Simulation summary

We ran r2SCAN on orthorhombic Ca2Co(CN)2 in Ibam and found that its calcium 3d density of states at the Fermi energy per eV per calcium atom is 0.19, its cobalt 3d density of states at the Fermi energy per eV per cobalt atom is 0.84, its carbon 2p density of states at the Fermi energy per eV per carbon atom is 0.14 and its nitrogen 2p density of states at the Fermi energy per eV per nitrogen atom is 0.087. When tetragonal ScTiCu4ZnGa in P4/mmm is calculated with r2SCAN, the scandium 3d density of states at the Fermi energy per eV per scandium atom is 0.79, the titanium 3d density of states at the Fermi energy per eV per titanium atom is 0.86, the copper 3d density of states at the Fermi energy per eV per copper atom is 0.087, the zinc 3d density of states at the Fermi energy per eV per zinc atom is 0.015, the gallium 4s density of states at the Fermi energy per eV per gallium atom is 0.010 and the gallium 4p density of states at the Fermi energy per eV per gallium atom is 0.18. When Sc2Co12Si7 in P-6 is calculated with r2SCAN, the scandium 3d density of states at the Fermi energy per eV per scandium atom is 0.56, the cobalt 3d density of states at the Fermi energy per eV per cobalt atom is 0.71 and the silicon 3p density of states at the Fermi energy per eV per silicon atom is 0.20. When hexagonal SrAgGa in P63/mmc is calculated with r2SCAN, the strontium 4d density of states at the Fermi energy per eV per strontium atom is 0.54, the silver 4d density of states at the Fermi energy per eV per silver atom is 0.079, the gallium 4s density of states at the Fermi energy per eV per gallium atom is 0.028 and the gallium 4p density of states at the Fermi energy per eV per gallium atom is 1.20. When monoclinic Ti3Nb2C4 in C2/m is calculated with r2SCAN, the titanium 3d density of states at the Fermi energy per eV per titanium atom is 0.37, the niobium 4d density of states at the Fermi energy per eV per niobium atom is 0.63 and the carbon 2p density of states at the Fermi energy per eV per carbon atom is 0.077. When cubic V6RhCu in Pm-3 is calculated with r2SCAN, the vanadium 3d density of states at the Fermi energy per eV per vanadium atom is 0.98, the rhodium 4d density of states at the Fermi energy per eV per rhodium atom is 0.19 and the copper 3d density of states at the Fermi energy per eV per copper atom is 0.27. When orthorhombic Fe6AlSi in Cmmm is calculated with r2SCAN, the iron 3d density of states at the Fermi energy per eV per iron atom is 0.38, the aluminum 3p density of states at the Fermi energy per eV per aluminum atom is 0.22 and the silicon 3p density of states at the Fermi energy per eV per silicon atom is 0.39. We ran r2SCAN on orthorhombic HfCu6Zn6 in Immm and found that its hafnium 5d density of states at the Fermi energy per eV per hafnium atom is 1.77, its copper 3d density of states at the Fermi energy per eV per copper atom is 0.12 and its zinc 3d density of states at the Fermi energy per eV per zinc atom is 0.011. When monoclinic Ca6Pd3Au in P21/m is calculated with r2SCAN, the calcium 3d density of states at the Fermi energy per eV per calcium atom is 0.42, the palladium 4d density of states at the Fermi energy per eV per palladium atom is 0.086 and the gold 5d density of states at the Fermi energy per eV per gold atom is 0.041. We ran r²SCAN+rVV10 on Ba2CuS3 in Immm and found that its barium 5d density of states at the Fermi energy per eV per barium atom is 0.018, its copper 3d density of states at the Fermi energy per eV per copper atom is 0.19 and its sulfur 3p density of states at the Fermi energy per eV per sulfur atom is 0.13. When orthorhombic Co2Pd4As3 in Amm2 is calculated with r2SCAN, the cobalt 3d density of states at the Fermi energy per eV per cobalt atom is 0.62, the palladium 4d density of states at the Fermi energy per eV per palladium atom is 0.18, the arsenic 4s density of states at the Fermi energy per eV per arsenic atom is 0.048 and the arsenic 4p density of states at the Fermi energy per eV per arsenic atom is 0.20. When Sr2PtIn2 in C2/m is calculated with r2SCAN, the strontium 4d density of states at the Fermi energy per eV per strontium atom is 0.43, the platinum 5d density of states at the Fermi energy per eV per platinum atom is 0.22, the indium 5s density of states at the Fermi energy per eV per indium atom is 0.040 and the indium 5p density of states at the Fermi energy per eV per indium atom is 0.68. When orthorhombic HfTi5Zn6 in Immm is calculated with r2SCAN, the hafnium 5d density of states at the Fermi energy per eV per hafnium atom is 0.26, the titanium 3d density of states at the Fermi energy per eV per titanium atom is 0.51 and the zinc 3d density of states at the Fermi energy per eV per zinc atom is 0.007. When trigonal CaMgCu2Ge2 in P-3m1 is calculated with r2SCAN, the calcium 3d density of states at the Fermi energy per eV per calcium atom is 0.38, the copper 3d density of states at the Fermi energy per eV per copper atom is 0.13, the germanium 4s density of states at the Fermi energy per eV per germanium atom is 0.018 and the germanium 4p density of states at the Fermi energy per eV per germanium atom is 0.56. When TiTaRhAu in P4mm is calculated with r2SCAN, the titanium 3d density of states at the Fermi energy per eV per titanium atom is 0.68, the tantalum 5d density of states at the Fermi energy per eV per tantalum atom is 0.34, the rhodium 4d density of states at the Fermi energy per eV per rhodium atom is 0.43 and the gold 5d density of states at the Fermi energy per eV per gold atom is 0.057. When YAg6In6 in Immm is calculated with r2SCAN, the yttrium 4d density of states at the Fermi energy per eV per yttrium atom is 0.80, the silver 4d density of states at the Fermi energy per eV per silver atom is 0.046, the indium 5s density of states at the Fermi energy per eV per indium atom is 0.077 and the indium 5p density of states at the Fermi energy per eV per indium atom is 0.30. When trigonal Hf3SnCN in P-3m1 is calculated with r2SCAN, the hafnium 5d density of states at the Fermi energy per eV per hafnium atom is 0.28, the tin 5s density of states at the Fermi energy per eV per tin atom is 0.019, the tin 5p density of states at the Fermi energy per eV per tin atom is 0.13, the carbon 2p density of states at the Fermi energy per eV per carbon atom is 0.043 and the nitrogen 2p density of states at the Fermi energy per eV per nitrogen atom is 0.064. We ran r2SCAN on tetragonal Sc6MgAl2 in P42/mnm and found that its scandium 3d density of states at the Fermi energy per eV per scandium atom is 0.97 and its aluminum 3p density of states at the Fermi energy per eV per aluminum atom is 0.32. When MgNiRh2C in P4/mmm is calculated with r2SCAN, the nickel 3d density of states at the Fermi energy per eV per nickel atom is 0.23, the rhodium 4d density of states at the Fermi energy per eV per rhodium atom is 0.15 and the carbon 2p density of states at the Fermi energy per eV per carbon atom is 0.042. When VCuGe2 in P4/nmm is calculated with r2SCAN, the vanadium 3d density of states at the Fermi energy per eV per vanadium atom is 1.05, the copper 3d density of states at the Fermi energy per eV per copper atom is 0.029, the germanium 4s density of states at the Fermi energy per eV per germanium atom is 0.004 and the germanium 4p density of states at the Fermi energy per eV per germanium atom is 0.040. When Ba3Pt4As4 in Immm is calculated with r2SCAN, the barium 5d density of states at the Fermi energy per eV per barium atom is 0.19, the platinum 5d density of states at the Fermi energy per eV per platinum atom is 0.33, the arsenic 4s density of states at the Fermi energy per eV per arsenic atom is 0.030 and the arsenic 4p density of states at the Fermi energy per eV per arsenic atom is 0.41. When monoclinic AgAu3Zn6 in P21/m is calculated with r2SCAN, the silver 4d density of states at the Fermi energy per eV per silver atom is 0.040, the gold 5d density of states at the Fermi energy per eV per gold atom is 0.061 and the zinc 3d density of states at the Fermi energy per eV per zinc atom is 0.005. We ran r²SCAN+rVV10 on trigonal LiTi3S6 in P-3m1 and found that its titanium 3d density of states at the Fermi energy per eV per titanium atom is 0.95 and its sulfur 3p density of states at the Fermi energy per eV per sulfur atom is 0.10. When cubic ScHfRuIr in F-43m is calculated with r2SCAN, the scandium 3d density of states at the Fermi energy per eV per scandium atom is 0.10, the hafnium 5d density of states at the Fermi energy per eV per hafnium atom is 0.16, the ruthenium 4d density of states at the Fermi energy per eV per ruthenium atom is 0.23 and the iridium 5d density of states at the Fermi energy per eV per iridium atom is 0.18.